Relaxed structures from a DFT study of the reaction AlCH3(g) → AlCH3* (adsorption of a growth species) on H-covered InN(0001)

They can include metastable forms and reference structures, such as a clean host or a free molecule. Learned potentials proposed many of the starting structures, and made any amorphous part.

A slab (AlB3CF9H21In48N48), relaxed in r2SCAN+rVV10 with the first 45 atoms held:
131
Lattice="12.2549 0 0 -6.1275 10.6131 0 0 0 30" pbc="T T F"
F 3.507 1.156 6
F 9.5 2.459 6
F -0.753 3.46 6
F -2.62 4.693 6
F 3.373 5.997 6
F 5.375 6.998 6
F 3.507 8.231 6
F -2.754 9.535 6
F -0.753 10.536 6
B 4.085 0 6.457
B -2.042 3.538 6.457
B 4.085 7.075 6.457
H 10.213 0 6.987
H 1.021 1.769 6.987
H 7.149 1.769 6.987
H 4.085 3.538 6.987
H 1.021 5.307 6.987
H 7.149 5.307 6.987
H -2.043 7.075 6.987
H -5.106 8.844 6.987
H 1.021 8.844 6.987
N 4.085 0 7.997
N 10.213 0 7.997
N 1.021 1.769 7.997
N 7.149 1.769 7.997
N -2.042 3.538 7.997
N 4.085 3.538 7.997
N 1.021 5.307 7.997
N 7.149 5.307 7.997
N -2.043 7.075 7.997
N 4.085 7.075 7.997
N -5.106 8.844 7.997
N 1.021 8.844 7.997
In 2.042 0 8.685
In 8.17 0 8.685
In -1.021 1.769 8.685
In 5.106 1.769 8.685
In 2.042 3.538 8.685
In 8.17 3.538 8.685
In -1.021 5.307 8.685
In 5.106 5.307 8.685
In -4.085 7.075 8.685
In 2.042 7.075 8.685
In -1.021 8.844 8.685
In 5.106 8.844 8.685
N -1.017 1.763 10.849
N 2.04 3.538 10.831
N -1.018 5.312 10.85
N -4.084 7.078 10.831
N 2.036 7.075 10.849
N 5.108 8.85 10.85
N 2.044 10.611 10.831
N 5.107 1.77 10.861
N 8.168 3.537 10.86
N 5.107 5.305 10.86
N -1.019 8.838 10.85
N -4.092 10.612 10.85
In 10.211 0.001 11.545
In 1.023 1.77 11.544
In 7.153 1.76 11.543
In -2.031 3.537 11.545
In 4.075 3.538 11.543
In 1.022 5.306 11.544
In 7.153 5.315 11.543
In -2.044 7.074 11.544
In 4.079 7.085 11.545
In 1.022 8.846 11.543
In 7.147 8.842 11.544
In -2.048 10.603 11.545
N 10.206 0.002 13.705
N 7.161 1.747 13.721
N 1.024 1.777 13.704
N -2.02 3.538 13.747
N 4.06 3.538 13.721
N 1.025 5.3 13.705
N 7.161 5.328 13.721
N -2.05 7.074 13.704
N 4.074 7.095 13.747
N 7.151 8.838 13.704
N 1.026 8.851 13.703
N -2.054 10.594 13.748
In 5.107 1.772 14.331
In 8.167 3.538 14.331
In 5.107 5.305 14.333
In 2.001 0.001 14.395
In -1.002 1.736 14.4
In 2.014 3.539 14.434
In -1.003 5.339 14.399
In -4.071 7.101 14.432
In 2.004 7.075 14.398
In -1 8.81 14.395
In 5.125 8.878 14.399
In 2.057 10.588 14.432
N -0.987 1.727 16.587
N 5.102 1.761 16.56
N 2.018 3.538 16.606
N 8.173 3.537 16.559
N -0.991 5.344 16.585
N 5.103 5.311 16.561
N -4.073 7.097 16.604
N 1.988 7.082 16.583
N -1.001 8.793 16.582
N 5.121 8.893 16.586
N -4.141 10.605 16.581
N 2.054 10.589 16.603
In -1.99 3.536 16.947
In 4.055 7.122 16.945
In -2.073 10.562 16.928
In 7.161 1.744 17.134
In 4.06 3.537 17.14
In 7.162 5.329 17.136
In 10.21 0.009 17.432
In 1.03 1.765 17.431
In 1.027 5.309 17.43
In -2.043 7.066 17.429
In 1.014 8.847 17.429
In 7.139 8.839 17.429
H 6.89 2.229 19.073
H 4.64 3.531 19.074
H 6.891 4.835 19.077
H 10.176 0.057 19.172
H 1.086 1.767 19.171
H 1.056 5.313 19.171
H -2.054 7.054 19.169
H 7.129 8.821 19.169
H 1 8.876 19.169
Al 6.143 3.531 19.835
C 6.138 3.528 21.773
H 5.646 2.635 22.165
H 7.155 3.548 22.171
H 5.61 4.399 22.167

A slab (AlB3CF9H21In48N48), relaxed in r2SCAN+rVV10 with the first 45 atoms held:
131
Lattice="12.2549 0 0 -6.1275 10.6131 0 0 0 30" pbc="T T F"
F 3.507 1.156 6
F 9.5 2.459 6
F -0.753 3.46 6
F -2.62 4.693 6
F 3.373 5.997 6
F 5.375 6.998 6
F 3.507 8.231 6
F -2.754 9.535 6
F -0.753 10.536 6
B 4.085 0 6.457
B -2.042 3.538 6.457
B 4.085 7.075 6.457
H 10.213 0 6.987
H 1.021 1.769 6.987
H 7.149 1.769 6.987
H 4.085 3.538 6.987
H 1.021 5.307 6.987
H 7.149 5.307 6.987
H -2.043 7.075 6.987
H -5.106 8.844 6.987
H 1.021 8.844 6.987
N 4.085 0 7.997
N 10.213 0 7.997
N 1.021 1.769 7.997
N 7.149 1.769 7.997
N -2.042 3.538 7.997
N 4.085 3.538 7.997
N 1.021 5.307 7.997
N 7.149 5.307 7.997
N -2.043 7.075 7.997
N 4.085 7.075 7.997
N -5.106 8.844 7.997
N 1.021 8.844 7.997
In 2.042 0 8.685
In 8.17 0 8.685
In -1.021 1.769 8.685
In 5.106 1.769 8.685
In 2.042 3.538 8.685
In 8.17 3.538 8.685
In -1.021 5.307 8.685
In 5.106 5.307 8.685
In -4.085 7.075 8.685
In 2.042 7.075 8.685
In -1.021 8.844 8.685
In 5.106 8.844 8.685
N 5.11 1.776 10.846
N 2.035 3.534 10.827
N 8.171 3.543 10.849
N 5.11 5.311 10.849
N -4.083 7.08 10.831
N -1.016 8.829 10.833
N -4.101 10.609 10.833
N 2.043 10.605 10.827
N -1.017 1.767 10.852
N -1.023 5.313 10.851
N 2.039 7.077 10.851
N 5.113 8.846 10.851
In 7.158 1.766 11.536
In 4.077 3.545 11.536
In 1.02 5.305 11.544
In 7.153 5.314 11.547
In -2.051 10.598 11.511
In 4.084 10.612 11.545
In 1.027 1.76 11.558
In -2.037 3.539 11.561
In -2.044 7.082 11.566
In 4.084 7.081 11.561
In -5.1 8.846 11.566
In 1.011 8.845 11.558
N 1.041 1.755 13.707
N 7.169 1.753 13.683
N 4.061 3.548 13.684
N 1.021 5.299 13.694
N 7.156 5.319 13.702
N -2.052 7.094 13.714
N -5.085 8.845 13.714
N 0.998 8.854 13.707
N -2.058 10.586 13.654
N 4.078 10.61 13.695
N -2.034 3.54 13.754
N 4.082 7.084 13.754
In 5.092 1.744 14.294
In -0.992 1.731 14.393
In 2.025 3.533 14.43
In 8.14 3.537 14.378
In 5.121 5.281 14.378
In -1.007 5.354 14.399
In 1.995 7.082 14.393
In 5.14 8.88 14.399
In 2.047 10.596 14.43
In -4.082 7.081 14.467
In -1.04 8.864 14.466
In -4.059 10.607 14.466
N 5.101 1.76 16.397
N -0.993 1.726 16.566
N 2.029 3.533 16.577
N 8.146 3.542 16.581
N -0.994 5.34 16.574
N 5.122 5.289 16.581
N 1.991 7.079 16.566
N 8.161 7.061 16.595
N -1.044 8.852 16.6
N 5.122 8.885 16.574
N -4.067 10.597 16.6
N 2.045 10.599 16.577
In -2.016 3.533 16.89
In 4.068 7.096 16.89
In 7.097 1.742 17.14
In 4.088 3.48 17.139
In 4.093 0.014 17.447
In 10.193 0.003 17.41
In 1.053 1.74 17.403
In 1.034 5.291 17.41
In 7.166 5.336 17.423
In -2.057 7.098 17.408
In -5.08 8.843 17.408
In 0.98 8.858 17.404
H 6.583 1.748 18.995
H 4.353 3.038 18.995
H 10.178 0.057 19.143
H 1.016 1.83 19.138
H 7.07 5.169 19.148
H 1.087 5.305 19.143
H -2.042 6.994 19.14
H 7.079 8.804 19.14
H 1.076 8.87 19.138
Al 4.926 1.458 19.547
C 4.91 1.437 21.493
H 5.342 0.504 21.863
H 3.883 1.497 21.861
H 5.474 2.269 21.918

A slab (AlB3CF9H21In48N48), relaxed in r2SCAN+rVV10 with the first 45 atoms held:
131
Lattice="12.2549 0 0 -6.1275 10.6131 0 0 0 30" pbc="T T F"
F 3.507 1.156 6
F 9.5 2.459 6
F -0.753 3.46 6
F -2.62 4.693 6
F 3.373 5.997 6
F 5.375 6.998 6
F 3.507 8.231 6
F -2.754 9.535 6
F -0.753 10.536 6
B 4.085 0 6.457
B -2.042 3.538 6.457
B 4.085 7.075 6.457
H 10.213 0 6.987
H 1.021 1.769 6.987
H 7.149 1.769 6.987
H 4.085 3.538 6.987
H 1.021 5.307 6.987
H 7.149 5.307 6.987
H -2.043 7.075 6.987
H -5.106 8.844 6.987
H 1.021 8.844 6.987
N 4.085 0 7.997
N 10.213 0 7.997
N 1.021 1.769 7.997
N 7.149 1.769 7.997
N -2.042 3.538 7.997
N 4.085 3.538 7.997
N 1.021 5.307 7.997
N 7.149 5.307 7.997
N -2.043 7.075 7.997
N 4.085 7.075 7.997
N -5.106 8.844 7.997
N 1.021 8.844 7.997
In 2.042 0 8.685
In 8.17 0 8.685
In -1.021 1.769 8.685
In 5.106 1.769 8.685
In 2.042 3.538 8.685
In 8.17 3.538 8.685
In -1.021 5.307 8.685
In 5.106 5.307 8.685
In -4.085 7.075 8.685
In 2.042 7.075 8.685
In -1.021 8.844 8.685
In 5.106 8.844 8.685
N 5.11 1.765 10.848
N 2.035 3.541 10.827
N 8.171 3.532 10.849
N 5.11 5.3 10.845
N -4.085 7.083 10.827
N 2.026 7.078 10.833
N 5.111 8.86 10.833
N 2.045 10.608 10.83
N 11.232 1.762 10.851
N -1.018 5.309 10.851
N -1.014 8.842 10.851
N -4.089 10.611 10.851
In 1.02 1.77 11.545
In 7.153 1.761 11.547
In 4.078 3.531 11.536
In 7.159 5.31 11.536
In -2.043 7.077 11.545
In 4.076 7.09 11.512
In -2.037 3.536 11.561
In 1.027 5.315 11.559
In 1.027 8.843 11.566
In 7.138 8.844 11.559
In -2.044 10.608 11.561
In 4.083 10.607 11.566
N 1.022 1.777 13.695
N 7.156 1.757 13.702
N 4.061 3.528 13.684
N 1.041 5.321 13.707
N 7.169 5.322 13.684
N -2.049 7.079 13.695
N 4.069 7.103 13.654
N 1.042 8.843 13.713
N 7.126 8.834 13.707
N 4.076 10.595 13.713
N -2.034 3.536 13.755
N -2.045 10.605 13.755
In 5.092 5.332 14.295
In 11.248 1.722 14.401
In 5.121 1.795 14.379
In 2.026 3.543 14.431
In 8.14 3.538 14.379
In -0.992 5.344 14.394
In -4.081 7.093 14.431
In -0.987 8.809 14.401
In -4.132 10.606 14.394
In 2.068 7.082 14.467
In 5.088 8.825 14.467
In 2.046 10.607 14.468
N 5.1 5.317 16.397
N 8.162 0.014 16.595
N -0.994 1.735 16.575
N 5.122 1.787 16.583
N 2.029 3.542 16.578
N 8.146 3.533 16.582
N -0.993 5.349 16.567
N -4.082 7.089 16.578
N 2.061 7.091 16.6
N -1.005 8.804 16.575
N 5.083 8.836 16.6
N -4.136 10.609 16.567
In -2.016 3.542 16.892
In -2.059 10.593 16.892
In 4.087 3.596 17.142
In 7.097 5.333 17.142
In 7.166 1.739 17.425
In 1.034 1.784 17.412
In 1.053 5.336 17.405
In -2.062 7.073 17.412
In 4.094 7.06 17.447
In 1.049 8.845 17.409
In 7.108 8.831 17.405
In 4.071 10.59 17.409
H 4.352 4.036 18.997
H 6.584 5.322 18.997
H 10.213 0.079 19.141
H 1.087 1.771 19.144
H 7.069 1.906 19.149
H 1.012 5.244 19.139
H -2.077 7.021 19.145
H -5.046 8.822 19.139
H 0.952 8.884 19.141
Al 4.928 5.618 19.551
C 4.928 5.627 21.498
H 5.398 4.733 21.909
H 3.905 5.683 21.877
H 5.469 6.5 21.87
